First-principles data

We ran optB86b-vdW on 6H-SiC (P63mc) and found that its formation energy is -0.27 eV per atom. Measurements on it find a formation enthalpy of -65.2 kJ/mol (6H, 298 K).

We ran r²SCAN+rVV10 on chromium antimony trisulfide (Pnma, No. 62) and found that its formation energy is -0.71 eV per atom.

We ran r²SCAN+rVV10 on beta-dilithium sulfate and found that its formation energy is -2.07 eV per atom. Measurements on it find a formation enthalpy of -1436 kJ/mol, or -2.126 eV/atom (monoclinic).

When GeSi7 (P-43m) is calculated with r²SCAN+rVV10, the formation energy is 0.00 eV per atom.